Calculated properties

Q: What does DFT-PBEsol give for La2GaSi2 (P4/mbm)?
A: The C44 is 71.30 GPa, the Poisson's ratio (Hill) is 0.241, the isotropic aggregate VP is 4.528 km/s, the polycrystalline transverse sound velocity is 2.646 km/s and the elastic Debye temperature θD is 306.8 K.

Task: estimate the SevenNet-l3i5 (machine-learned potential) result for CaLa2HfO6 (R3).
Answer: C44 51.65 GPa, Poisson's ratio (Hill) 0.282, isotropic aggregate VP 5.195 km/s, polycrystalline transverse sound velocity 2.862 km/s and elastic Debye temperature θD 383.4 K

Q: What does BLYP give for Sr2Sc2O5 (P4/mmm)?
A: The C44 is 41.57 GPa.

Task: estimate the PET-OMat-S (machine-learned potential) result for ZnScSe2 (P4/mmm).
Answer: C44 12.86 GPa, Poisson's ratio (Hill) 0.330, isotropic aggregate VP 4.337 km/s, polycrystalline transverse sound velocity 2.183 km/s and elastic Debye temperature θD 265.4 K

Task: estimate the MACE-MPA-0 (machine-learned potential) result for In3GaB2As6 (P3m1).
Answer: C44 21.36 GPa, Poisson's ratio (Hill) 0.332, calculated Vickers hardness (empirical relation) 3.725 GPa, isotropic aggregate VP 4.317 km/s, polycrystalline transverse sound velocity 2.165 km/s and elastic Debye temperature θD 253.2 K

Task: estimate the PET-MAD-S 1.6 (machine-learned potential) result for Mg2Y2ZnAu3 (I4mm).
Answer: C44 32.39 GPa, Poisson's ratio (Hill) 0.331, isotropic aggregate VP 3.442 km/s, polycrystalline transverse sound velocity 1.731 km/s and elastic Debye temperature θD 211.5 K

Q: What does PET-OMAD-S (machine-learned potential) give for CsLi2TeBr (I4mm)?
A: The C44 is 4.87 GPa, the Poisson's ratio (Hill) is 0.261, the isotropic aggregate VP is 2.487 km/s, the polycrystalline transverse sound velocity is 1.413 km/s and the elastic Debye temperature θD is 150.9 K.

Task: estimate the DFT-r2SCAN result for MnPb4 (Im-3m).
Answer: C44 12.94 GPa, highest spin magnetic moment among all atomic sites 4.106 Bohr magnetons, Poisson's ratio (Hill) 0.325, isotropic aggregate VP 2.586 km/s, polycrystalline transverse sound velocity 1.318 km/s and elastic Debye temperature θD 141.6 K

Q: What does DFT (LDA) give for MoMn2Si (Fm-3m)?
A: The C44 is 128.2 GPa, the Poisson's ratio (Hill) is 0.311, the isotropic aggregate VP is 7.502 km/s, the polycrystalline transverse sound velocity is 3.927 km/s and the elastic Debye temperature θD is 579.4 K.

Q: What does PET-MAD-S 1.6 (machine-learned potential) give for KTaN2 (I-42d)?
A: The C44 is 17.57 GPa, the Poisson's ratio (Hill) is 0.320, the isotropic aggregate VP is 3.841 km/s, the polycrystalline transverse sound velocity is 1.975 km/s and the elastic Debye temperature θD is 249.1 K.

Task: estimate the DFT-PBEsol result for Ti2PtRhCu2Al2 (P-4m2).
Answer: C44 86.49 GPa, Poisson's ratio (Hill) 0.380, isotropic aggregate VP 5.305 km/s, polycrystalline transverse sound velocity 2.336 km/s and elastic Debye temperature θD 326.7 K

Task: estimate the PET-OMAD-S (machine-learned potential) result for InAlO2 (P63/mmc).
Answer: C44 66.62 GPa, Poisson's ratio (Hill) 0.249, isotropic aggregate VP 6.891 km/s, polycrystalline transverse sound velocity 3.982 km/s and elastic Debye temperature θD 577.7 K

Task: estimate the PET-OMAD-S (machine-learned potential) result for PdB (P-3m1).
Answer: C44 68.72 GPa, Poisson's ratio (Hill) 0.312, isotropic aggregate VP 5.604 km/s, polycrystalline transverse sound velocity 2.932 km/s and elastic Debye temperature θD 441.3 K

Task: estimate the DFT-HSE06 result for Ca2AgCd (Fm-3m).
Answer: C44 20.13 GPa, Poisson's ratio (Hill) 0.296, isotropic aggregate VP 3.440 km/s, polycrystalline transverse sound velocity 1.853 km/s and elastic Debye temperature θD 204.0 K

Task: estimate the PET-OMAD-S+D3(BJ) (machine-learned potential) result for Ga5NP4 (R3m).
Answer: C44 42.16 GPa, Poisson's ratio (Hill) 0.284, calculated Vickers hardness (empirical relation) 7.095 GPa, isotropic aggregate VP 5.860 km/s, polycrystalline transverse sound velocity 3.216 km/s and elastic Debye temperature θD 408.9 K

Task: estimate the MACE-MPA-0 (machine-learned potential) result for LiSc2NbO6 (R3).
Answer: C44 50.57 GPa, Poisson's ratio (Hill) 0.239, isotropic aggregate VP 6.553 km/s, polycrystalline transverse sound velocity 3.838 km/s and elastic Debye temperature θD 553.2 K

Task: estimate the SevenNet-l3i5 (machine-learned potential) result for ScPd2Si2 (I4/mmm).
Answer: C44 33.21 GPa, Poisson's ratio (Hill) 0.402, isotropic aggregate VP 5.257 km/s, polycrystalline transverse sound velocity 2.133 km/s and elastic Debye temperature θD 282.9 K

Q: What does PET-MAD-S 1.6 (machine-learned potential) give for Fr2ZnF5 (P4/mmm)?
A: The C44 is 18.59 GPa, the Poisson's ratio (Hill) is 0.275, the isotropic aggregate VP is 3.290 km/s, the polycrystalline transverse sound velocity is 1.832 km/s and the elastic Debye temperature θD is 222.0 K.

Task: estimate the DFT-PBEsol result for CdLaYAl (F-43m).
Answer: C44 48.71 GPa, free-carrier plasma energy averaged over all directions 2.926 eV, (ρλ)_avg over directions 20.44 10⁻¹⁶ Ω m², Poisson's ratio (Hill) 0.280, isotropic aggregate VP 4.116 km/s and polycrystalline transverse sound velocity 2.275 km/s

Q: What does MACE-MPA-0 (machine-learned potential) give for Sn7Ge4Si (P3m1)?
A: The C44 is 12.82 GPa, the Poisson's ratio (Hill) is 0.352, the calculated Vickers hardness (empirical relation) is 2.316 GPa, the isotropic aggregate VP is 3.545 km/s, the polycrystalline transverse sound velocity is 1.692 km/s and the elastic Debye temperature θD is 183.0 K.

Q: What does PET-OMat-S (machine-learned potential) give for Pd2RhAl (P4/mmm)?
A: The C44 is 86.18 GPa, the Poisson's ratio (Hill) is 0.344, the isotropic aggregate VP is 5.164 km/s, the polycrystalline transverse sound velocity is 2.520 km/s and the elastic Debye temperature θD is 345.3 K.

Task: estimate the PET-OMAD-S (machine-learned potential) result for In7P3As4 (R3m).
Answer: C44 23.29 GPa, Poisson's ratio (Hill) 0.296, calculated Vickers hardness (empirical relation) 4.106 GPa, isotropic aggregate VP 4.230 km/s, polycrystalline transverse sound velocity 2.275 km/s and elastic Debye temperature θD 252.0 K

Q: What does MACE-MPA-0 (machine-learned potential) give for HfNb5N6 (P-6m2)?
A: The C44 is 181.4 GPa, the Poisson's ratio (Hill) is 0.276, the isotropic aggregate VP is 7.977 km/s, the polycrystalline transverse sound velocity is 4.438 km/s and the elastic Debye temperature θD is 662.5 K.

Task: estimate the PET-MAD-S 1.6 (machine-learned potential) result for HfV5 (P-3m1).
Answer: C44 39.71 GPa, Poisson's ratio (Hill) 0.433, isotropic aggregate VP 4.330 km/s, polycrystalline transverse sound velocity 1.489 km/s and elastic Debye temperature θD 204.9 K